DFT results

| Compound | Symmetry | Case | Theory | Result |
|---|---|---|---|---|
| orthorhombic As6 Si2 Sr5 | #55 | - | r2SCAN+rVV10 | mean Bader basin volume (Sr) 19.6 Å³; mean Bader basin volume (Si) 16.6 Å³; mean Bader basin volume (As) 36.1 Å³ |
| tetragonal yttrium iron ruthenium germanide YFeRuGe2 | #119 | 99Ru Mössbauer resonance | r²SCAN | isomer shift against Ru metal (Ru) -0.43 mm/s; quadrupole coupling (Ru) 0.03 mm/s; field gradient Vzz (Ru) 0.38 ×10²¹ V/m²; field gradient's asymmetry (Ru) 0.43 |
| tetragonal Cu1 Li1 Np2 O2 Te2 | #115 | - | r²SCAN | formation energy -2.06 eV per atom |
| orthorhombic iron vanadium selenide FeV2Se5 | #63 | - | r2SCAN+rVV10 | formation energy -0.71 eV per atom |